{"formula": "ZnTa2N4 (zinc tantalum nitride)", "sg": "I41/amd", "case": "Cu-for-Zn substitution (CuZn), 1 in 4", "xc": "PBEsol+U", "remark": "doubtful: the moment doesn't fit the electron count, so bands are partly filled on this k-mesh", "net spin moment of the cell [μB]": 0.708, "largest spin moment on one atom [μB]": 0.233}
{"formula": "Au-Al compound AuAl", "sg": "P63/mcm", "case": "(0001) surface plane, 9.5 Å film", "xc": "r²SCAN+SOC", "work function [eV]": 4.74}
{"formula": "Ti4CrAlN2", "sg": "P-6m2", "case": "(11-20) surface, 4.4 Å film", "xc": "DFT-LDA", "density of states within about 0.2 eV of the Fermi level [states/eV per atom]": 0.858, "largest spin moment on one atom [μB]": 0.009}
{"formula": "Ba3Mg2Zn", "sg": "P4/mmm", "case": "neutral Ba-on-Mg antisite, 24-atom cell, from the pure elements", "xc": "r2SCAN meta-GGA", "defect formation energy [eV]": 0.46}
{"formula": "KICl2", "sg": "C2/c", "xc": "DFT-LDA", "calculated smallest direct gap [eV]": 2.132}
{"formula": "ZrFe4Si2 (zirconium iron silicide)", "sg": "P42/mnm", "xc": "MS-PBEl", "density of states within about 0.4 eV of the Fermi level [states/eV per atom]": 0.764, "spin polarisation near the Fermi level [%]": -14.71, "largest spin moment on one atom [μB]": 2.125}
{"formula": "Ba2LaRh", "sg": "P4/nmm", "case": "(101) surface, 8.0 Å film", "xc": "HSE12s", "remark": "doubtful: it includes the strain energy of another functional's geometry", "surface energy [J/m²]": 0.53}
{"formula": "dolomite-type MgSrC2O6", "case": "Si-for-C substitution (SiC), 1 in 8", "xc": "DSH", "calculated widest gap near the Fermi level [eV]": 9.190, "calculated gap between filled and empty levels [eV]": 9.190}
{"formula": "SrCa2Au", "sg": "P4mm", "case": "(110) surface, 10.6 Å film", "xc": "r²SCAN+SOC", "remark": "doubtful: it includes the strain energy of another functional's geometry", "surface energy [J/m²]": 0.52}
{"formula": "ZrHfCSb", "sg": "P-3m1", "case": "(11-20) surface plane, 8.5 Å film", "xc": "r2SCAN meta-GGA", "surface energy [J/m²]": 1.71}
{"formula": "Rh-Cu-Pd compound RhCu3Pd2", "sg": "P4/mmm", "xc": "DFT (PBEsol)", "lattice constant a [Å]": 2.687, "lattice constant c [Å]": 10.71, "density [g/cm³]": 10.87, "mean distance to the nearest neighbour [Å]": 2.603, "mean distance from Cu to its 12 nearest neighbours [Å]": 2.634}
{"formula": "Y2Sc4InN7 (yttrium scandium indium nitride)", "sg": "C2/m", "case": "neutral missing Y atom (VY), 42-atom cell, from the pure elements", "xc": "WC", "remark": "doubtful: it includes the strain energy of another functional's geometry", "defect formation energy [eV]": 9.08}
{"formula": "Sr4STe2Se", "sg": "Cmmm", "xc": "r2SCAN meta-GGA", "volume [Å³ per atom]": 33.7}
{"formula": "Zr4N3 (zirconium nitride)", "sg": "I4/mmm", "case": "(100) surface plane, 11.4 Å film", "xc": "HSE06 hybrid DFT", "density of states within about 0.2 eV of the Fermi level [states/eV per atom]": 0.364}
{"formula": "Ta-V-W compound Ta3VW4", "sg": "P4/mmm", "case": "(110) surface plane, 9.0 Å film", "xc": "r2SCAN meta-GGA", "surface energy [J/m²]": 3.04}
{"formula": "CuP4", "sg": "P21/c", "case": "(010) surface, 4.8 Å film", "xc": "HISS", "work function [eV]": 5.22}
{"formula": "α″-Fe8N", "case": "(101) surface plane, 16.5 Å film", "xc": "HSE06 hybrid DFT", "remark": "doubtful: it includes the strain energy of another functional's geometry", "surface energy [J/m²]": 2.26}
{"formula": "SrMnGe (strontium manganese germanide)", "sg": "P4/nmm", "case": "(100) surface plane, 6.0 Å film", "xc": "HSE06 hybrid DFT", "density of states within about 0.2 eV of the Fermi level [states/eV per atom]": 0.300, "spin polarisation near the Fermi level [%]": 50.98, "largest spin moment on one atom [μB]": 3.600}
{"formula": "Co-Ni-Cu compound CoNiCu2", "sg": "P-6m2", "xc": "r2SCAN meta-GGA", "density of states within about 0.4 eV of the Fermi level [states/eV per atom]": 0.757, "spin polarisation near the Fermi level [%]": -50.18, "largest spin moment on one atom [μB]": 1.937}
{"formula": "Mg-Pt-Al compound MgPt5Al2", "sg": "I4/mmm", "xc": "HSE06 hybrid DFT", "remark": "doubtful: it includes the strain energy of another functional's geometry", "energy of formation [eV per atom]": -1.03}
{"formula": "V2CS", "sg": "R-3m", "case": "P-for-S substitution (P_S), 1 in 7", "xc": "PET-OMAD-S (machine-learned potential)", "substitution energy [eV]": 0.66}
{"formula": "Fe-Pt-Ni compound FePt3Ni2", "sg": "P-1", "xc": "HSE06 hybrid DFT", "remark": "doubtful: it includes the strain energy of another functional's geometry", "energy of formation [eV per atom]": -0.37}
{"formula": "BaIrO3 (barium iridium oxide)", "sg": "C2/c", "xc": "HSE06 hybrid DFT", "energy of formation [eV per atom]": -1.57}
{"formula": "Mg2PtAg3O6 (magnesium platinum silver oxide)", "sg": "C2/m", "case": "(010) surface plane, 13.8 Å film", "xc": "r2SCAN meta-GGA", "surface energy [J/m²]": 1.00}
{"formula": "Zr3HfSeTe7", "sg": "Pm", "case": "neutral missing Te atom (VTe) (site 5 of 7), 24-atom cell, from the pure elements", "xc": "rVV10", "defect formation energy [eV]": 2.94}
{"formula": "KYIn2I6", "sg": "R3", "case": "neutral In vacancy (site 2 of 2), 30-atom cell, from the pure elements", "xc": "HSE06 hybrid DFT", "defect formation energy [eV]": 1.14}
{"formula": "NbCrTe5 (niobium chromium telluride)", "sg": "P21/m", "case": "(010) surface plane, 7.6 Å film", "xc": "HSE06 hybrid DFT", "work function [eV]": 5.19}
{"formula": "Hf2S3Te", "sg": "C2/m", "case": "sheet, 3 layers", "xc": "rVV10", "remark": "doubtful", "work function [eV]": 5.18}
{"formula": "Cs3Li2Br5 (cesium lithium bromide)", "sg": "Imm2", "case": "neutral missing Br atom (VBr) (3-fold site), 30-atom cell, from the pure elements", "xc": "DFT (PBEsol)", "remark": "doubtful: it relaxed to a cell whose proportions differ from the given one's by over 8%", "defect formation energy [eV]": 4.15}
{"formula": "ZrPd7As2", "sg": "I4/mmm", "case": "(100) surface, 4.0 Å film", "xc": "HSE06 hybrid DFT", "remark": "doubtful: it includes the strain energy of another functional's geometry", "surface energy [J/m²]": 1.25}
{"formula": "Rb2MnF5", "sg": "P4/mmm", "xc": "rSCAN", "remark": "not the ground state", "net moment [μB per atom]": 0.50}
{"formula": "beta-Ta2N", "case": "(10-11) surface plane, 6.7 Å film", "xc": "PET-MAD-S 1.6 (machine-learned potential)", "surface energy [J/m²]": 3.15}